PBE predicts that a neutral Ta vacancy in Ta (space group Im-3m) (32-atom cell, from the pure elements) has a formation energy of 2.91 eV. In the lab, Ta (bcc, Im-3m) shows a vacancy formation energy of 3.1 eV (quenched resistivity).
r2SCAN gives a neutral Al vacancy defect (site 2 of 3) in Al₃GaZn₂O₈ (space group Cm) (28-atom cell, from the pure elements) (remark: doubtful: it includes the strain energy of another functional's geometry) a formation energy of 11.41 eV.